{"formula": "Cu_Sn in free-standing monolayer 1T-SnS2", "xc": "r2SCAN+rVV10", "remark": "not checked against measurements", "formation energy when neutral (from fcc Cu and α-Sn) [eV]": 2.70}